{"compound": "TaPt2SSe5", "space_group": "P3m1, no. 156", "method": "OFR2", "density of states within about 0.2 eV of the Fermi energy [states/eV per atom]": 0.256}
{"compound": "TiNbGe (titanium niobium germanide)", "space_group": "I4/mmm, no. 139", "system": "lattice fixed to that of TiVGe", "method": "r2SCAN+rVV10", "density of states within about 0.2 eV of the Fermi energy [states/eV per atom]": 0.435}
{"compound": "Ba-Pd-Al-In compound BaPdAlIn", "space_group": "R3m, no. 160", "system": "lattice fixed to that of BaPdZnIn", "method": "r2SCAN-L", "density of states within about 0.2 eV of the Fermi energy [states/eV per atom]": 0.755, "Fermi velocity averaged over the Fermi surface [10⁵ m/s]": 3.836}
{"compound": "Sc3Sb2 (scandium antimonide)", "space_group": "R-3m, no. 166", "method": "HISS", "density of states within about 0.2 eV of the Fermi energy [states/eV per atom]": 0.724}
{"compound": "L12 TaCo3", "space_group": "Pm-3m", "system": "-0.75% biaxial strain in the (001) plane", "method": "SCAN", "density of states within about 0.2 eV of the Fermi energy [states/eV per atom]": 0.628, "Fermi velocity averaged over the Fermi surface [10⁵ m/s]": 3.168, "energy difference ΔE with respect to the unstrained lattice [meV/atom]": 1.922, "mean biaxial stress (tension positive) [GPa]": -3.587}
{"compound": "ScZrSi2P2", "space_group": "P4mm, no. 99", "method": "DFT-HSE06", "density of states within about 0.2 eV of the Fermi energy [states/eV per atom]": 0.349}
{"compound": "MoCoSi (molybdenum cobalt silicide)", "space_group": "P-62m, no. 189", "system": "lattice fixed to that of TiCoSi", "method": "SCAN", "remark": "doubtful: the average over energy may be far from the value at the Fermi level itself, and can even change the other way", "density of states within about 0.2 eV of the Fermi energy [states/eV per atom]": 0.916}
{"compound": "L12 TiAl3", "space_group": "Pm-3m", "system": "+3% shear strain between [110] and [001]", "method": "DFT-HSE06", "density of states within about 0.2 eV of the Fermi energy [states/eV per atom]": 0.495, "Fermi velocity averaged over the Fermi surface [10⁵ m/s]": 5.746, "energy difference ΔE with respect to the unstrained lattice [meV/atom]": 3.297, "shear stress [GPa]": 2.424}
{"compound": "Sc-Li-Ga compound ScLiGa2", "space_group": "R-3m, no. 166", "system": "lattice fixed to that of ScCuGa2", "method": "DFT (LDA)", "density of states within about 0.2 eV of the Fermi energy [states/eV per atom]": 0.404, "Fermi velocity averaged over the Fermi surface [10⁵ m/s]": 5.232}
{"compound": "MnSeF", "space_group": "P3m1", "method": "r2SCAN+SOC", "density of states within about 0.2 eV of the Fermi energy [states/eV per atom]": 0.325, "largest atomic spin magnetic moment [μ_B]": 4.132, "maximum absolute m_orb over all atomic sites [μ_B]": 0.012}
{"compound": "Co-Ni-Ga compound CoNi2Ga", "space_group": "P4/mmm, no. 123", "method": "DFT (LDA)", "density of states within about 0.2 eV of the Fermi energy [states/eV per atom]": 1.188, "Fermi velocity averaged over the Fermi surface [10⁵ m/s]": 2.132, "spin polarization around the Fermi energy [%]": -43.88, "largest atomic spin magnetic moment [μ_B]": 0.995}
{"compound": "Mn4GaAl", "space_group": "Cmmm", "system": "-2.4% biaxial strain in the (001) plane", "method": "DFT-PBEsol", "density of states within about 0.2 eV of the Fermi energy [states/eV per atom]": 0.917, "energy difference ΔE with respect to the unstrained lattice [meV/atom]": 19.68, "mean biaxial stress (tension positive) [GPa]": -12.42}
{"compound": "LuZrTi2P2", "space_group": "I4mm", "method": "DFT-HSE06", "density of states within about 0.2 eV of the Fermi energy [states/eV per atom]": 0.476}
{"compound": "TaAu", "space_group": "Cmcm", "system": "on the lattice of TaPt", "method": "TM", "density of states within about 0.2 eV of the Fermi energy [states/eV per atom]": 0.855, "Fermi velocity averaged over the Fermi surface [10⁵ m/s]": 3.754}
{"compound": "CaF2-type nickel disilicide", "system": "biaxially strained by +0.75% in the (110) plane", "method": "DFT (LDA)", "density of states within about 0.2 eV of the Fermi energy [states/eV per atom]": 0.298, "Fermi velocity averaged over the Fermi surface [10⁵ m/s]": 6.723, "energy difference ΔE with respect to the unstrained lattice [meV/atom]": 1.153, "mean biaxial stress (tension positive) [GPa]": 1.886}
{"compound": "TlGeP", "space_group": "P3m1, no. 156", "method": "DFT-HSE06", "density of states within about 0.2 eV of the Fermi energy [states/eV per atom]": 0.011, "Voigt–Reuss–Hill shear modulus [GPa]": 36.27, "VRH Young's modulus [GPa]": 90.35, "elastic constant C11 [GPa]": 110.1, "elastic constant C12 [GPa]": 33.23, "elastic constant C13 [GPa]": 28.34}
{"compound": "Ba2CuAuO4", "space_group": "P4/mmm", "system": "-3% biaxial strain in the (100) plane, other dimensions held", "method": "DFT-PBEsol", "remark": "doubtful", "density of states within about 0.2 eV of the Fermi energy [states/eV per atom]": 0.623}
{"compound": "Y-Ta-Al compound YTaAl", "space_group": "P4/nmm, no. 129", "method": "WC", "density of states within about 0.2 eV of the Fermi energy [states/eV per atom]": 0.793}
{"compound": "Ga2AlN2P", "space_group": "P3m1, no. 156", "system": "biaxially strained by +2% in the (11-20) plane", "method": "LAK", "density of states within about 0.2 eV of the Fermi energy [states/eV per atom]": 0.046}
{"compound": "Co-Pt-Cu compound CoPtCu", "space_group": "Imm2, no. 44", "method": "DFT-r2SCAN", "density of states within about 0.2 eV of the Fermi energy [states/eV per atom]": 0.749, "Fermi velocity averaged over the Fermi surface [10⁵ m/s]": 3.877, "spin polarization around the Fermi energy [%]": -61.17, "largest atomic spin magnetic moment [μ_B]": 2.138}
{"compound": "SrMgPtGe2 (strontium magnesium platinum germanide)", "space_group": "I-4m2, no. 119", "method": "SOGGA11", "density of states within about 0.2 eV of the Fermi energy [states/eV per atom]": 0.363}
{"compound": "Zn-Cu compound Zn2Cu", "space_group": "P4/nmm, no. 129", "system": "lattice fixed to that of Ag2Cu", "method": "DFT-HSE06", "density of states within about 0.2 eV of the Fermi energy [states/eV per atom]": 0.240}
{"compound": "IrPt3", "space_group": "Pmmm", "method": "WC", "density of states within about 0.2 eV of the Fermi energy [states/eV per atom]": 1.591, "Fermi velocity averaged over the Fermi surface [10⁵ m/s]": 3.137}
{"compound": "Si4CGe3", "space_group": "Amm2, no. 38", "system": "at p = 6 GPa", "method": "GFN1-xTB (tight binding)", "density of states within about 0.2 eV of the Fermi energy [states/eV per atom]": 0.173}
{"compound": "ZrGe2S2Se4", "space_group": "C2", "system": "on the lattice of ZrHf2S2Se4", "method": "rev-vdW-DF2", "density of states within about 0.2 eV of the Fermi energy [states/eV per atom]": 0.325}
{"compound": "AgCu3Pt2", "space_group": "P3m1", "method": "SCAN", "density of states within about 0.2 eV of the Fermi energy [states/eV per atom]": 0.329}
{"compound": "Mg2Ni4AsP3", "space_group": "Amm2, no. 38", "system": "+5.4% [100]/[001] shear strain", "method": "DFT-r2SCAN", "density of states within about 0.2 eV of the Fermi energy [states/eV per atom]": 0.421, "energy difference ΔE with respect to the unstrained lattice [meV/atom]": 3.941, "shear stress [GPa]": 1.746}
{"compound": "TiMoAu", "space_group": "P4/nmm", "system": "on the lattice of TiNbAu", "method": "DFT-HSE06", "density of states within about 0.2 eV of the Fermi energy [states/eV per atom]": 0.402}
{"compound": "Ni5AuSn2", "space_group": "Amm2", "method": "MS-PBEl", "density of states within about 0.2 eV of the Fermi energy [states/eV per atom]": 0.586}
{"compound": "ruthenium oxide (RuO2)", "space_group": "P42/mnm, no. 136", "method": "WC", "density of states within about 0.2 eV of the Fermi energy [states/eV per atom]": 0.589}
{"compound": "MoSeTe", "space_group": "P-3m1", "method": "BEEF-vdW", "density of states within about 0.2 eV of the Fermi energy [states/eV per atom]": 0.471}
{"compound": "Sc2S (scandium sulfide)", "space_group": "P4/nmm, no. 129", "system": "biaxially strained by +1.5% in the (100) plane", "method": "vdW-DF2", "density of states within about 0.2 eV of the Fermi energy [states/eV per atom]": 0.858, "energy difference ΔE with respect to the unstrained lattice [meV/atom]": 3.200, "mean biaxial stress (tension positive) [GPa]": 1.443}